DFT results

| crystal | space group | system | functional | relative change in the (0001) interplanar spacing [%] |
|---|---|---|---|---|
| GaAlO3 | R3c, #161 | ε_biax = -0.75% in the (0001) plane | DFT (PBEsol) | 0.475 |
| Rh3Si2 | P-3m1, #164 | ε_biax = +1% in the (0001) plane | DFT (r2SCAN) | -1.138 |
| PbSi2CGe2 | P3m1, #156 | ε_biax = -0.8% in the (0001) plane | rVV10 | 0.177 |
| Fe3Co2Ni | P-3m1, #164 | ε_biax = +0.75% in the (0001) plane | DFT (PBEsol) | -0.449 |
| rhombohedral barium metatitanate | - | ε_biax = -1% in the (0001) plane | DFT (PBEsol) | 0.351 |
| WMoS2Se2 | P-6m2, #187 | ε_biax = -1.2% in the (0001) plane | rev-vdW-DF2 | 0.507 |
| Co2Cu3 | R-3m, #166 | ε_biax = +3% in the (0001) plane | DFT (PBEsol) | -1.880 |
| TiSeTe | P-3m1 | +2% biaxial strain in the (0001) plane | PBE+D3(BJ) | -1.861 |
| Al2PSb | R3m, #160 | ε_biax = -0.8% in the (0001) plane | DFT (PBEsol) | 0.425 |
| ScInN2 | R-3m, #166 | ε_biax = +1% in the (0001) plane | DFT (PBEsol) | -0.568 |
| InGa3P4 | R3m, #160 | ε_biax = -3% in the (0001) plane | DFT (PBEsol) | 1.540 |
| In3AlN4 | R3m, #160 | ε_biax = +0.8% in the (0001) plane | DFT (PBE) | -0.440 |